DFT results

Task: estimate the HISS result for V_O with added N near the a-SiO2/a-InGaZnO4 interface (2.2 Å deep in a-InGaZnO4, measured from interface 2) (remark: one site in one model; a metastable level in HSE06; the glass itself may hold the carrier; the defect moves or rebonds away from this site; includes a wider rearrangement of the stack; an unsure charge correction; the same calculation in HSE06 missed its lab check).
Answer: thermodynamic charge-state transition energy (+3/+2) measured from the valence band top of amorphous InGaZnO4 2.86 eV

Task: estimate the HSE result for N_O defect near the interface between amorphous Al2O3 and the amorphous InGaZnO4 beneath it (2.5 Å deep in a-InGaZnO4, measured from interface 1) (remark: one site in one model; a metastable level; this method missed its lab check).
Answer: thermodynamic charge-state transition energy (0/-1) measured from the valence band top of amorphous InGaZnO4 1.51 eV